Computed values

r2SCAN gives hexagonal Pu(BF₄)₃ (P6₃/m) a net magnetization of 0.31 Bohr magnetons per atom.
r2SCAN+rVV10 predicts that orthorhombic LiSc₂Te₃ (Immm) has a plasma energy of 3.02 eV, a Fermi velocity vF (rms) of 4.43 ×10⁵ m/s, a ρ·λ of 24.6 ×10⁻¹⁶ Ω m², a lowest free-carrier plasma energy of 2.39 eV, a largest principal value of ωp of 3.42 eV and a resistivity–mean free path product along the best axis of 18.5 ×10⁻¹⁶ Ω m².
r2SCAN+rVV10 gives monoclinic Al₂Si₂O₅(OH)₄ (Cc) a K0 of 58 GPa. Measurements on Al2Si2O5(OH)4 (kaolinite, P1) find a bulk modulus of 47.9 GPa.
r2SCAN+U+rVV10 predicts that C2H10CrN2O4 (P212121) has a density-of-states mass of conduction electrons of 22 m0, a conduction band effective density of states Nc at 300 K of 2.7e+21 per cm³, a ΔE to next CB of 0.00 eV, a hole effective mass mh* of 33 m0, a hole density-of-states effective mass of 24 m0 and a 300 K effective density of valence-band states NV of 2.9e+21 per cm³.